A Ga atom (with a share of the trapped electrons; neighbours O at 1.89, 1.95 and 1.96 Å; nearest metal Ga at 2.42 Å; 3.6 Å from the defect) at interstitial H (charge -1; as a hydroxyl; nearest metals Ga at 2.6 Å, Ga at 2.6 Å, Ga at 2.8 Å, Ga at 2.9 Å and Ga at 3.1 Å) in amorphous Ga2O3 was studied in r2SCAN ΔSCF (remark: not checked against measurements; a learned potential made the glass; metals trap two of the electrons, and in HSE06 such forms are almost never as stable as charge +1; includes a lasting rearrangement of the glass; without the cell's charged background, about 0.2 eV higher per unit of positive charge), where its Ga 2p XPS binding energy shift vs. the mean over Ga atoms in the defect-free film equals -0.85 eV.

The nearest metal to an H on metal at interstitial H (charge -1) in low-density non-crystalline InGaZnO$_4$ (mass density 4.75 g/cm³) was studied in r2SCAN ΔSCF (remark: not checked against measurements; a learned potential made the glass; without the cell's charged background, about 0.2 eV higher per unit of positive charge; some sites aren't minima in HSE06; some sites include a lasting rearrangement of the glass; most sites probably have a lower form), where its site-averaged Ga 2p CLS (15 Ga sites, site BE minus mean Ga BE in the defect-free film) equals -0.29 eV, its Ga 2p XPS binding-energy shift from the element's average in the defect-free film (lowest of 15 sites occupied by Ga) equals -0.73 eV, its XPS binding-energy shift of Ga 2p from the gallium average in the defect-free film (highest value among 15 sites where the probed atom is Ga) equals -0.02 eV, its Ga 2p XPS binding energy shift from the gallium average of the defect-free film, mean of the 11 sites coordinated to 3 O and 1 H equals -0.29 eV, its Ga 2p XPS binding energy shift from the gallium average of the defect-free film, mean of the 4 sites coordinated to 4 O and 1 H equals -0.30 eV and its site-averaged In 3d CLS (10 In sites, site BE minus mean In BE in the defect-free film) equals -0.19 eV.

Within r2SCAN ΔSCF, a F interstitial (F$_\text{i}$) in wurtzite gallium(III) nitride (P6$_3$mc, #186) (charge +1, atom: Ga with 4 N at 1.88 to 2.44 Å and 1 F at 1.92 Å, 1.9 Å from the defect) (remark: such values missed their lab check, which had only other elements) is found to have a Ga 2p core-level shift relative to the perfect crystal of 0.92 eV, a Ga 2p initial-state CLS vs. defect-free bulk of 0.89 eV and a screening contribution to the Ga 2p binding-energy shift with respect to the pristine crystal of 0.03 eV.

A Ga atom (with a share of the trapped electrons; neighbours O at 1.88, 1.91 and 1.91 Å; nearest metal In at 2.60 Å; 4.47 Å from the defect) at interstitial H (charge -1; as a hydroxyl; nearest metals Zn at 2.4 Å, In at 2.7 Å, Ga at 2.7 Å, Zn at 2.7 Å and In at 2.8 Å) in amorphous In-Ga-Zn-O (In:Ga:Zn = 1:3:2) was studied in LAK ΔSCF on r2SCAN geometries (remark: not checked against measurements; a learned potential made the glass; metals trap two of the electrons, and in HSE06 such forms are almost never as stable as charge +1; includes a lasting rearrangement of the glass; without the cell's charged background, about 0.2 eV higher per unit of positive charge), where its Ga 2p XPS binding energy shift vs. the mean over Ga atoms in the defect-free film equals -0.76 eV.